First-principles data

| compound | symmetry | system | method | result |
|---|---|---|---|---|
| cadmium hafnate | Pnma | temperature: 300 | DFT-HSE06 | BTE-calculated κ_latt in the direction of easiest heat flow at 300 K (DFT-HSE06) 3.69 W m⁻¹ K⁻¹; direction-averaged LTC in the isotopically pure limit at 300 K (phonon BTE at the HSE06 level) 3.46 W m⁻¹ K⁻¹; four-phonon scattering fraction for heat-carrying phonons at 300 K (BTE, HSE06) 21.6 %; thermal-conductivity-weighted median phonon mean free path at 300 K from HSE06 BTE calculations 7.6 nm; κ_lat (a axis, 300 K, HSE06 BTE) 3.33 W m⁻¹ K⁻¹; lattice contribution to the thermal conductivity along b at 300 K (Boltzmann transport, HSE06 hybrid functional) 3.69 W m⁻¹ K⁻¹ |
| Ti2Pd2Au | Cmcm | (010)-oriented surface | DFT-PBEsol | workfunction 4.5 eV |